According to GGA-PBEsol, the point defect V_Eu[0] in EuRbAsS3 [P21/c, #14] (24-atom simulation cell) has a mean outward relaxation of the nearest neighbours around the defect of 0.136 Å and a largest displacement magnitude among host-lattice atoms of 0.473 Å.

At the HSE06 hybrid DFT level, the (100) surface of CaWO4 [I41/amd] (7.4 Å film) shows a theoretical minimum vertical band gap of 6.274 eV.

At the r2SCAN meta-GGA level, Ag substituting for Rh in TiVRhGa [F-43m] (1 in 8) shows a length of lattice vector a of 6.161 Å, a doped-site bond distance d_avg, averaged over the 8 nearest neighbours of 2.697 Å and a lattice volume change on a per-atom basis of 1.441 %.

According to HISS, a sheet of Bi2SSeI2 has a theoretical largest spacing between adjacent energy levels near the Fermi level of 2.458 eV and a theoretical ε(lowest unoccupied) − ε(highest occupied) of 2.458 eV.

According to r2SCAN meta-GGA, the (110) surface of Cs2NbBr2I4 [C2/m] (6.8 Å film) has a nearest-neighbor distance averaged over all atoms of 2.926 Å, an extent of the slab's atomic coordinates along the surface normal of 4.556 Å and a shortest interatomic distance of 2.557 Å.

At the PET-OMat-S+D3(BJ) (machine-learned potential) level, the point defect Nb_Zr in TiZrBa2O6 [P4mm, #99] (1 in every 4 substituted) shows a substitution energy of 2.38 eV.

According to GGA-PBEsol, CuLuBaS3 [Cmcm, #63] has a median of the energy distribution of optical transitions of 5.248 eV.

According to GGA-PBEsol, the (110) surface of V3CoNi2 [P4/mmm] (3.5 Å film) has a surface formation energy of 2.92 J/m^2.